gaseous SiCl2, name: silicon dichloride | binary-encounter-Bethe (BEB) theory on G0W0 levels//ωB97X-D3(BJ) (remark: not checked against measurements) | ionization rate constant Kiz for Maxwellian electrons at Te = 2 eV: 2.5e-16 m³/s | ionization rate constant Kiz for Maxwellian electrons at Te = 3 eV: 2.2e-15 m³/s | ionization rate constant Kiz for Maxwellian electrons at Te = 5 eV: 1.5e-14 m³/s | ionization rate constant Kiz for Maxwellian electrons at Te = 10 eV: 7.7e-14 m³/s
amorphous In-Ga oxide (In:Ga = 3:1), In atom (bonded to 5 O at 2.05 to 2.30 Å), defect-free, quenched sample 5 | LAK on r2SCAN geometries (remark: such values missed their lab check, which had only other elements; a learned potential made the glass; the sign means little, as η is near 1) | ¹¹⁵In nuclear quadrupole coupling constant (C_Q): -299 MHz
gaseous Ti(MeCp)H3, name: trihydrido(methylcyclopentadienyl)titanium | G0W0@ωB97X-D3(BJ)//ωB97X-D3(BJ) (remark: not checked against measurements) | IE of occupied level 13, numbered from the top with degenerate levels merged: 18.6 eV | IE of occupied level 14, numbered from the top with degenerate levels merged: 21.9 eV | IE of occupied level 15, numbered from the top with degenerate levels merged: 23.0 eV | IE of occupied level 16, numbered from the top with degenerate levels merged: 24.4 eV | IE of occupied level 17, numbered from the top with degenerate levels merged: 27.6 eV
a-In-Ga-O (cation ratio In:Ga = 2:1), Ga atom (with a share of the trapped electrons; neighbours O at 1.90, 1.91, 2.07 and 2.12 Å; nearest metal Ga at 2.60 Å; 1.85 Å from the defect) at an O vacancy holding one H (charge -1; as H on metal; the missing O was bonded to 1 In and 2 Ga; nearest metals Ga at 1.8 Å, Ga at 2.0 Å, In at 2.4 Å, Ga at 2.8 Å and In at 3.1 Å) | LAK on r2SCAN geometries (remark: such values missed their lab check; a learned potential made the glass; it may ionize in a larger cell; metals trap two of the electrons, and in HSE06 such forms are almost never as stable as charge +1) | gallium-71 quadrupolar coupling C_Q: -23.0 MHz | ηQ: 0.35